Simulation summary

## a 2-atom Mo cluster on Si(100)-(2×1), with one OH and one H on each dimer, and every OH on the same side of the row, lowest form found, including any reaction with the surface
PBEsol results
remark: the same calculation in r2SCAN+rVV10 missed its lab check; an atom lies within the surface; includes the cost of raising sunken adatoms to the surface; it reacts with the surface, and a lower structure may well be missing
energy gain per atom on clustering of isolated adatoms (positive if clustering is favourable): 0.30 eV

## 4-atom Cu cluster on β-Si3N4(0001) with 6.0 Si-H and 6.0 NH per nm², lowest form found, unreacted with the surface
rev-vdW-DF2 results
remark: the same calculation in r2SCAN+rVV10 missed its lab check; rests on an intact structure that is metastable against reacting with the surface; the flat form isn't level
energy gain per atom on clustering of isolated adatoms (positive if clustering is favourable): 1.30 eV
ΔE for detaching one adatom to infinite separation on the surface: 1.87 eV
formation energy per atom with respect to bulk metal: 1.70 eV
E_b = (E_slab + n E_atom − E_cluster/slab)/n: 1.90 eV
fragmentation energy, N → 2 + 2 atoms, both fragments adsorbed: 0.63 eV

## cluster of 3 Cu atoms on a 1L h-BN sheet, lowest form found, unreacted with the surface
rev-vdW-DF2 results
remark: the same calculation in r2SCAN+rVV10 missed its lab check
energy gain per atom on clustering of isolated adatoms (positive if clustering is favourable): 1.18 eV
ΔE for detaching one adatom to infinite separation on the surface: 1.22 eV
formation energy per atom with respect to bulk metal: 2.06 eV
E_b = (E_slab + n E_atom − E_cluster/slab)/n: 1.54 eV

## Ag cluster with 3 atoms on Cu(111), lowest form found, unreacted with the surface
r2SCAN+rVV10 results
remark: this method missed its lab check
energy gain per atom on clustering of isolated adatoms (positive if clustering is favourable): 0.10 eV
ΔE for detaching one adatom to infinite separation on the surface: 0.18 eV
formation energy per atom with respect to bulk metal: 0.35 eV
E_b = (E_slab + n E_atom − E_cluster/slab)/n: 2.82 eV

## cluster of 2 Rh atoms on the bare (0001) surface of α-Al2O3, lowest form found, unreacted with the surface
rev-vdW-DF2 results
remark: the same calculation in r2SCAN+rVV10 missed its lab check; the flat form isn't level
energy gain per atom on clustering of isolated adatoms (positive if clustering is favourable): 0.70 eV
ΔE for detaching one adatom to infinite separation on the surface: 1.41 eV
formation energy per atom with respect to bulk metal: 3.11 eV
E_b = (E_slab + n E_atom − E_cluster/slab)/n: 3.00 eV

## silver cluster containing 3 atoms on alpha-cristobalite SiO2(101), single silanol density 4.9 per nm², lowest form found, unreacted with the surface
PBEsol results
remark: the same calculation in r2SCAN+rVV10 missed its lab check
energy gain per atom on clustering of isolated adatoms (positive if clustering is favourable): 1.08 eV
ΔE for detaching one adatom to infinite separation on the surface: 0.99 eV
formation energy per atom with respect to bulk metal: 1.77 eV
E_b = (E_slab + n E_atom − E_cluster/slab)/n: 1.32 eV

## 6-atom W cluster on TiN(111), with a full layer of O in the places of the next N, and H on one O in three, lowest form found, unreacted with the surface
PBEsol results
remark: the same calculation in r2SCAN+rVV10 missed its lab check; a larger cell may hold a lower, longer shape; rests on an intact structure that is metastable against reacting with the surface; an idealized termination
energy gain per atom on clustering of isolated adatoms (positive if clustering is favourable): 2.38 eV
ΔE for detaching one adatom to infinite separation on the surface: 3.97 eV
formation energy per atom with respect to bulk metal: 3.10 eV
E_b = (E_slab + n E_atom − E_cluster/slab)/n: 6.04 eV
fragmentation energy, N → 4 + 2 atoms, both fragments adsorbed: 7.37 eV
fragmentation energy, N → 3 + 3 atoms, both fragments adsorbed: 7.40 eV

## cluster of 3 Pt atoms on graphene, lowest form found, unreacted with the surface
r2SCAN+rVV10 results
remark: this method missed its lab check
energy gain per atom on clustering of isolated adatoms (positive if clustering is favourable): 1.36 eV
ΔE for detaching one adatom to infinite separation on the surface: 2.56 eV
formation energy per atom with respect to bulk metal: 3.01 eV
E_b = (E_slab + n E_atom − E_cluster/slab)/n: 3.10 eV

## Mn4 cluster adsorbed on monolayer MoS2, lowest form found, unreacted with the surface
r2SCAN+rVV10 results
remark: this method missed its lab check; rests on an intact structure that is metastable against reacting with the surface; its magnetic state differs between methods
energy gain per atom on clustering of isolated adatoms (positive if clustering is favourable): 0.73 eV
ΔE for detaching one adatom to infinite separation on the surface: 1.10 eV
E_b = (E_slab + n E_atom − E_cluster/slab)/n: 1.78 eV
fragmentation energy, N → 2 + 2 atoms, both fragments adsorbed: 1.52 eV

## Ir_2 cluster on the clean GaN(10-10) surface, lowest form found, unreacted with the surface
rev-vdW-DF2 results
remark: the same calculation in r2SCAN+rVV10 missed its lab check
energy gain per atom on clustering of isolated adatoms (positive if clustering is favourable): 1.09 eV
ΔE for detaching one adatom to infinite separation on the surface: 2.17 eV
formation energy per atom with respect to bulk metal: 2.66 eV
E_b = (E_slab + n E_atom − E_cluster/slab)/n: 5.05 eV

## Ru_2 cluster on the clean AlN(10-10) surface, lowest form found, unreacted with the surface
rev-vdW-DF2 results
remark: the same calculation in r2SCAN+rVV10 missed its lab check
energy gain per atom on clustering of isolated adatoms (positive if clustering is favourable): 0.93 eV
ΔE for detaching one adatom to infinite separation on the surface: 1.86 eV
formation energy per atom with respect to bulk metal: 2.66 eV
E_b = (E_slab + n E_atom − E_cluster/slab)/n: 4.49 eV

## supported In_5 cluster on Ru(0001) with a quarter-monolayer (2×2) adlayer of hcp-site O, lowest form found, unreacted with the surface
PBEsol results
remark: the same calculation in r2SCAN+rVV10 missed its lab check
energy gain per atom on clustering of isolated adatoms (positive if clustering is favourable): 0.12 eV
ΔE for detaching one adatom to infinite separation on the surface: 0.16 eV
E_b = (E_slab + n E_atom − E_cluster/slab)/n: 3.22 eV
fragmentation energy, N → 3 + 2 atoms, both fragments adsorbed: -0.07 eV

## a 5-atom Ta cluster on monolayer WSe2, lowest form found, unreacted with the surface
rev-vdW-DF2 results
remark: the same calculation in r2SCAN+rVV10 missed its lab check; rests on an intact structure that is metastable against reacting with the surface
energy gain per atom on clustering of isolated adatoms (positive if clustering is favourable): 3.42 eV
ΔE for detaching one adatom to infinite separation on the surface: 4.41 eV
formation energy per atom with respect to bulk metal: 3.01 eV
E_b = (E_slab + n E_atom − E_cluster/slab)/n: 5.25 eV
fragmentation energy, N → 3 + 2 atoms, both fragments adsorbed: 6.15 eV

## a 3-atom Rh cluster on monolayer WS2, lowest form found, unreacted with the surface
rev-vdW-DF2 results
remark: the same calculation in r2SCAN+rVV10 missed its lab check
energy gain per atom on clustering of isolated adatoms (positive if clustering is favourable): 0.56 eV
ΔE for detaching one adatom to infinite separation on the surface: 0.95 eV
formation energy per atom with respect to bulk metal: 2.56 eV
E_b = (E_slab + n E_atom − E_cluster/slab)/n: 3.55 eV

## Sb_4 on tetragonal W2N (β-Mo2N type), clean (001) surface, lowest form found, unreacted with the surface
PBEsol results
remark: the same calculation in r2SCAN+rVV10 missed its lab check; the surface is metastable, as it has a lower form
energy gain per atom on clustering of isolated adatoms (positive if clustering is favourable): -0.65 eV
ΔE for detaching one adatom to infinite separation on the surface: -0.17 eV
E_b = (E_slab + n E_atom − E_cluster/slab)/n: 4.60 eV
fragmentation energy, N → 2 + 2 atoms, both fragments adsorbed: 2.05 eV

## supported Cu_6 cluster on the θ-TaN(0001) surface with a complete NH layer in the next N positions, lowest form found, unreacted with the surface
RPBE results
remark: the same calculation in r2SCAN+rVV10 missed its lab check; a lower flat form between the capping groups may have been missed; an idealized termination
energy gain per atom on clustering of isolated adatoms (positive if clustering is favourable): 0.88 eV
ΔE for detaching one adatom to infinite separation on the surface: 0.85 eV
formation energy per atom with respect to bulk metal: 1.33 eV
E_b = (E_slab + n E_atom − E_cluster/slab)/n: 1.71 eV
fragmentation energy, N → 4 + 2 atoms, both fragments adsorbed: 1.94 eV
fragmentation energy, N → 3 + 3 atoms, both fragments adsorbed: 1.10 eV